First-principles data

Formula & Symmetry & System & Method & Remark & Result \\
\hline
PdV₂ & P4/nmm, No. 129 & at 2 GPa & r2SCAN+rVV10+SOC & - & electronic density of states near the Fermi level (within about 0.2 eV) 0.853 states/eV per atom \\
CoMn₇ & Fm-3m, No. 225 & on the lattice of CoNi7 & TM & - & electronic density of states near the Fermi level (within about 0.2 eV) 1.311 states/eV per atom; spin polarisation near the Fermi level 28.56 %; highest spin magnetic moment among all atomic sites 0.455 μ_B \\
AgAl₂Co₄Cu & Cmmm, No. 65 & +4.5% biaxial strain in the (001) plane & HISS & doubtful: the run may have ended in a false, metastable or unconverged electronic or spin state & electronic density of states near the Fermi level (within about 0.2 eV) 0.313 states/eV per atom; spin polarisation near the Fermi level -15.18 %; highest spin magnetic moment among all atomic sites 1.945 μ_B; energy relative to the unstrained structure 184.5 meV/atom; average in-plane stress (tensile positive) 7.657 GPa \\
rock-salt scandium nitride & Fm-3m, No. 225 & - & GGA-PBEsol & - & electronic density of states near the Fermi level (within about 0.2 eV) 0.030 states/eV per atom \\